Compound  Space group  System  Method  Specific surface energy [J m⁻²]
NbO4Ru  Cmmm, #65  (021) facet  DFT-r2SCAN  1.2